Relaxed structures from a DFT study of interstitial F at the 1/2⟨111⟩ edge dislocation in Nb (Im-3m)

They can include metastable forms and reference structures, such as a clean host or a free molecule. Learned potentials proposed many of the starting structures, and made any amorphous part.

The defect in the dipole's cell (FNb414), relaxed in PBEsol with the first 229 atoms held:
415
Lattice="32.6508 0 0 0.5205 27.8185 -2.6723 0 0 8.0168" pbc="T T T"
Nb 3.41 17.716 -1.375
Nb 6.192 17.789 -1.361
Nb 11.879 22.409 -1.353
Nb 11.954 26.943 -1.353
Nb 9.033 27.004 -1.351
Nb 8.995 17.804 -1.336
Nb 11.789 17.762 -1.32
Nb 3.279 22.367 -1.34
Nb 6.155 22.422 -1.344
Nb 9.017 22.437 -1.348
Nb 3.171 26.859 -1.346
Nb 6.121 26.969 -1.348
Nb 3.302 5.685 -0.053
Nb 6.39 5.885 -0.086
Nb 0.581 1.146 -0.026
Nb 3.584 1.307 -0.032
Nb 12.477 1.31 0.004
Nb 6.557 1.438 -0.029
Nb 9.505 1.443 -0.002
Nb 27.224 5.407 -0.016
Nb 18.624 5.462 0.002
Nb 30.104 5.469 -0.021
Nb 0.351 5.561 -0.037
Nb 15.724 5.557 0.021
Nb 12.765 5.692 0.037
Nb 21.573 10.046 -0.038
Nb 24.371 10.016 -0.019
Nb 27.172 10.042 0.006
Nb 18.805 10.137 -0.041
Nb 29.946 10.129 0.016
Nb 16.091 10.279 -0.03
Nb 32.67 10.267 0.012
Nb 2.693 10.448 0
Nb 13.425 10.468 -0.014
Nb 5.356 10.669 -0.003
Nb 10.761 10.688 -0.009
Nb 8.059 10.792 -0.005
Nb 32.517 15.11 -0.025
Nb 2.559 15.285 -0.034
Nb 13.566 15.306 0.016
Nb 5.293 15.411 -0.029
Nb 10.831 15.423 0.014
Nb 8.061 15.461 -0.008
Nb 2.405 20.04 -0.023
Nb 5.227 20.105 -0.019
Nb 8.063 20.132 -0.009
Nb 10.899 20.116 -0.001
Nb 2.25 24.59 0.007
Nb 5.172 24.683 -0.001
Nb 8.065 24.728 -0.011
Nb 10.952 24.707 -0.021
Nb 9.659 5.895 0.06
Nb 4.67 8.166 1.25
Nb 7.227 8.385 1.241
Nb 32.135 3.3 1.299
Nb 2.482 3.455 1.286
Nb 5.515 3.633 1.29
Nb 8.533 3.694 1.328
Nb 20.587 7.726 1.312
Nb 23.418 7.691 1.316
Nb 26.255 7.699 1.328
Nb 29.085 7.746 1.334
Nb 17.778 7.8 1.318
Nb 31.895 7.833 1.331
Nb 15.009 7.916 1.344
Nb 2.006 7.959 1.305
Nb 28.975 12.471 1.346
Nb 17.977 12.588 1.302
Nb 31.684 12.628 1.341
Nb 1.711 12.812 1.332
Nb 15.299 12.77 1.318
Nb 4.395 12.996 1.317
Nb 12.624 12.958 1.338
Nb 7.131 13.103 1.322
Nb 9.905 13.091 1.343
Nb 1.579 17.634 1.296
Nb 4.333 17.747 1.3
Nb 7.125 17.8 1.319
Nb 9.928 17.796 1.343
Nb 4.239 22.39 1.33
Nb 7.11 22.431 1.327
Nb 9.97 22.432 1.323
Nb 4.16 26.903 1.324
Nb 12.938 26.906 1.319
Nb 7.095 26.991 1.324
Nb 10.002 26.994 1.32
Nb 14.587 3.4 1.363
Nb 11.556 3.588 1.361
Nb 12.324 8.103 1.392
Nb 9.76 8.363 1.449
Nb 12.713 17.734 1.354
Nb 1.583 1.199 2.643
Nb 4.579 1.356 2.639
Nb 7.54 1.46 2.65
Nb 31.067 5.497 2.647
Nb 1.327 5.598 2.631
Nb 4.307 5.744 2.611
Nb 7.445 5.911 2.619
Nb 22.504 10.029 2.639
Nb 19.723 10.1 2.63
Nb 16.988 10.227 2.637
Nb 0.761 15.171 2.644
Nb 3.465 15.334 2.638
Nb 6.213 15.436 2.649
Nb 3.344 20.066 2.65
Nb 11.918 24.685 2.648
Nb 13.477 1.254 2.675
Nb 10.491 1.409 2.674
Nb 28.182 5.424 2.655
Nb 16.697 5.521 2.687
Nb 13.761 5.641 2.702
Nb 10.708 5.841 2.738
Nb 25.306 10.019 2.662
Nb 28.101 10.064 2.683
Nb 30.86 10.171 2.688
Nb 0.913 10.322 2.68
Nb 14.311 10.4 2.653
Nb 3.578 10.52 2.668
Nb 11.655 10.622 2.663
Nb 6.257 10.727 2.669
Nb 8.96 10.781 2.669
Nb 14.467 15.253 2.684
Nb 11.748 15.392 2.689
Nb 8.987 15.458 2.673
Nb 6.172 20.118 2.656
Nb 9.008 20.131 2.667
Nb 11.842 20.102 2.672
Nb 3.228 24.626 2.676
Nb 6.139 24.705 2.668
Nb 9.026 24.729 2.659
Nb 5.519 8.267 3.889
Nb 0.478 3.348 3.967
Nb 15.587 3.345 4.031
Nb 3.492 3.516 3.958
Nb 12.568 3.525 4.036
Nb 6.523 3.672 3.973
Nb 9.539 3.677 4.014
Nb 21.529 7.71 3.985
Nb 24.364 7.689 3.992
Nb 27.2 7.711 4.003
Nb 18.711 7.77 3.987
Nb 30.025 7.771 4.008
Nb 0.172 7.871 3.996
Nb 15.926 7.873 4.006
Nb 2.905 8.016 3.965
Nb 13.208 8.029 4.043
Nb 8.07 8.384 3.988
Nb 29.883 12.518 4.019
Nb 16.19 12.708 3.986
Nb 32.579 12.689 4.011
Nb 2.602 12.876 4
Nb 13.518 12.897 4.004
Nb 5.299 13.046 3.986
Nb 8.057 13.111 4.001
Nb 10.819 13.059 4.019
Nb 2.492 17.678 3.969
Nb 5.261 17.772 3.977
Nb 8.06 17.805 4
Nb 10.86 17.782 4.021
Nb 2.317 22.342 4.008
Nb 5.198 22.408 4.001
Nb 8.063 22.436 3.999
Nb 10.923 22.423 3.994
Nb 2.176 26.812 4.002
Nb 5.144 26.94 3.997
Nb 8.065 27.003 3.995
Nb 10.976 26.972 3.992
Nb 10.613 8.295 4.126
Nb 2.585 1.254 5.315
Nb 5.571 1.402 5.312
Nb 11.483 1.362 5.349
Nb 8.523 1.462 5.334
Nb 29.142 5.445 5.326
Nb 32.032 5.528 5.313
Nb 2.31 5.639 5.299
Nb 5.342 5.82 5.266
Nb 23.437 10.02 5.318
Nb 26.24 10.027 5.343
Nb 20.645 10.069 5.304
Nb 17.893 10.18 5.306
Nb 15.199 10.337 5.321
Nb 1.804 10.383 5.349
Nb 12.541 10.544 5.335
Nb 4.464 10.599 5.34
Nb 9.86 10.743 5.339
Nb 7.158 10.771 5.339
Nb 1.658 15.23 5.313
Nb 4.376 15.377 5.312
Nb 7.136 15.454 5.328
Nb 4.285 20.088 5.324
Nb 7.117 20.128 5.332
Nb 9.954 20.126 5.343
Nb 4.203 24.656 5.346
Nb 7.102 24.72 5.337
Nb 9.988 24.722 5.328
Nb 17.661 5.49 5.352
Nb 14.746 5.596 5.37
Nb 11.752 5.76 5.393
Nb 8.58 5.912 5.356
Nb 29.026 10.093 5.359
Nb 31.768 10.217 5.36
Nb 9.91 15.445 5.353
Nb 12.66 15.353 5.362
Nb 31.147 3.257 6.648
Nb 1.477 3.4 6.634
Nb 4.504 3.579 6.631
Nb 3.794 8.084 6.621
Nb 6.368 8.347 6.551
Nb 13.58 3.459 6.709
Nb 10.547 3.64 6.699
Nb 7.53 3.692 6.659
Nb 19.647 7.746 6.658
Nb 22.473 7.699 6.658
Nb 25.31 7.691 6.669
Nb 28.143 7.726 6.677
Nb 16.848 7.834 6.669
Nb 30.961 7.8 6.679
Nb 1.093 7.912 6.66
Nb 14.101 7.968 6.701
Nb 8.903 8.386 6.742
Nb 17.082 12.647 6.652
Nb 30.786 12.571 6.689
Nb 0.82 12.751 6.68
Nb 14.409 12.833 6.669
Nb 3.497 12.938 6.667
Nb 11.725 13.014 6.689
Nb 6.211 13.083 6.66
Nb 8.982 13.107 6.681
Nb 11.458 8.194 6.768
Nb 25.275 17.032 -1.36
Nb 27.979 17.2 -1.363
Nb 30.642 17.412 -1.374
Nb 0.673 17.583 -1.378
Nb 23.885 21.905 -1.415
Nb 20.609 22.084 -1.38
Nb 17.639 22.235 -1.37
Nb 14.747 22.343 -1.356
Nb 23.882 26.403 -1.359
Nb 20.904 26.502 -1.373
Nb 17.909 26.655 -1.363
Nb 14.917 26.813 -1.354
Nb 22.576 17.08 -1.338
Nb 19.903 17.296 -1.333
Nb 17.241 17.498 -1.326
Nb 14.541 17.654 -1.316
Nb 27.145 21.983 -1.305
Nb 30.153 22.169 -1.34
Nb 33.054 22.279 -1.335
Nb 26.862 26.417 -1.335
Nb 29.843 26.566 -1.333
Nb 32.838 26.719 -1.336
Nb 21.828 19.55 -0.095
Nb 19.789 24.337 -0.052
Nb 22.736 24.316 -0.109
Nb 24.351 0.814 -0.008
Nb 21.435 0.867 -0.016
Nb 27.271 0.873 -0.011
Nb 18.476 0.986 -0.005
Nb 30.235 1.001 -0.015
Nb 15.478 1.145 0.002
Nb 21.5 5.404 -0.009
Nb 24.36 5.386 -0.013
Nb 24.377 14.697 -0.02
Nb 21.619 14.765 -0.028
Nb 27.14 14.757 -0.005
Nb 18.926 14.941 -0.014
Nb 29.842 14.921 -0.019
Nb 16.255 15.132 0.002
Nb 24.381 19.396 -0.014
Nb 19.213 19.808 -0.018
Nb 29.556 19.773 -0.004
Nb 32.272 19.925 -0.021
Nb 16.49 19.953 -0.004
Nb 13.711 20.06 0.004
Nb 25.99 24.172 -0.02
Nb 28.97 24.317 0.01
Nb 16.811 24.509 -0.039
Nb 31.948 24.468 0.015
Nb 13.857 24.628 -0.026
Nb 26.948 19.505 0.064
F 23.537 22.55 0.905
Nb 23.395 3.098 1.33
Nb 26.28 3.112 1.318
Nb 20.499 3.155 1.338
Nb 29.186 3.187 1.311
Nb 17.568 3.255 1.347
Nb 20.689 12.438 1.297
Nb 23.448 12.36 1.309
Nb 26.224 12.374 1.332
Nb 23.468 17.032 1.32
Nb 26.188 17.067 1.309
Nb 20.779 17.212 1.341
Nb 28.877 17.269 1.31
Nb 18.123 17.431 1.342
Nb 31.533 17.471 1.299
Nb 21.451 21.99 1.316
Nb 18.578 22.184 1.306
Nb 31.113 22.206 1.345
Nb 1.358 22.311 1.335
Nb 15.712 22.314 1.316
Nb 12.833 22.392 1.32
Nb 24.864 26.332 1.335
Nb 21.904 26.451 1.32
Nb 27.843 26.459 1.345
Nb 18.916 26.597 1.313
Nb 30.84 26.621 1.342
Nb 1.185 26.769 1.333
Nb 15.916 26.763 1.319
Nb 15.446 17.606 1.355
Nb 25.48 21.772 1.395
Nb 28.253 22.054 1.36
Nb 22.535 14.732 2.645
Nb 22.662 19.453 2.562
Nb 20.09 19.723 2.64
Nb 0.544 19.971 2.648
Nb 20.809 24.255 2.649
Nb 17.793 24.445 2.643
Nb 14.834 24.592 2.645
Nb 22.411 0.849 2.667
Nb 25.322 0.825 2.67
Nb 28.254 0.911 2.665
Nb 19.463 0.952 2.666
Nb 16.476 1.093 2.674
Nb 31.233 1.05 2.656
Nb 19.584 5.442 2.669
Nb 22.455 5.395 2.662
Nb 25.315 5.39 2.657
Nb 25.308 14.703 2.659
Nb 28.046 14.804 2.665
Nb 19.817 14.878 2.654
Nb 30.732 14.986 2.651
Nb 17.145 15.069 2.671
Nb 25.211 19.387 2.726
Nb 27.769 19.651 2.701
Nb 30.442 19.835 2.669
Nb 17.403 19.911 2.667
Nb 14.641 20.028 2.679
Nb 23.895 24.131 2.676
Nb 26.928 24.178 2.698
Nb 29.96 24.374 2.703
Nb 32.943 24.512 2.683
Nb 21.473 3.125 4.006
Nb 24.359 3.095 3.999
Nb 27.243 3.131 3.988
Nb 18.553 3.211 4.015
Nb 30.163 3.221 3.981
Nb 21.606 12.405 3.971
Nb 24.375 12.355 3.988
Nb 27.146 12.398 4.013
Nb 18.876 12.532 3.971
Nb 24.384 17.021 3.983
Nb 21.68 17.146 4.013
Nb 27.092 17.127 3.98
Nb 29.748 17.35 3.977
Nb 19.017 17.37 4.015
Nb 32.423 17.532 3.967
Nb 16.345 17.554 4.025
Nb 13.627 17.696 4.028
Nb 22.7 21.932 4.007
Nb 19.603 22.133 3.983
Nb 29.167 22.125 4.044
Nb 32.09 22.245 4.018
Nb 16.666 22.274 3.994
Nb 13.787 22.368 3.993
Nb 22.903 26.397 3.994
Nb 25.843 26.365 4.009
Nb 19.912 26.537 3.977
Nb 28.831 26.503 4.013
Nb 16.91 26.705 3.986
Nb 31.837 26.667 4.01
Nb 13.921 26.863 3.99
Nb 26.08 21.91 4.11
Nb 23.387 0.817 5.334
Nb 26.29 0.842 5.333
Nb 20.453 0.893 5.328
Nb 17.477 1.035 5.342
Nb 29.24 0.952 5.333
Nb 32.234 1.099 5.322
Nb 14.475 1.201 5.347
Nb 20.544 5.419 5.34
Nb 23.408 5.386 5.335
Nb 26.268 5.395 5.33
Nb 23.456 14.709 5.319
Nb 26.225 14.723 5.34
Nb 20.717 14.823 5.319
Nb 28.943 14.865 5.332
Nb 18.035 15.006 5.337
Nb 31.626 15.047 5.321
Nb 23.543 19.444 5.27
Nb 20.978 19.652 5.283
Nb 18.32 19.863 5.335
Nb 31.356 19.883 5.328
Nb 1.476 20.004 5.319
Nb 15.569 19.992 5.348
Nb 12.774 20.082 5.347
Nb 24.877 24.123 5.348
Nb 21.844 24.2 5.298
Nb 18.802 24.386 5.303
Nb 15.812 24.548 5.312
Nb 12.88 24.661 5.32
Nb 15.361 15.193 5.352
Nb 26.078 19.454 5.433
Nb 28.658 19.719 5.354
Nb 27.943 24.24 5.358
Nb 30.968 24.419 5.362
Nb 1.278 24.556 5.353
Nb 22.525 12.377 6.646
Nb 19.78 12.483 6.64
Nb 22.434 3.104 6.676
Nb 25.317 3.097 6.665
Nb 19.528 3.178 6.687
Nb 28.213 3.156 6.657
Nb 16.58 3.298 6.698
Nb 25.3 12.359 6.669
Nb 28.064 12.428 6.689
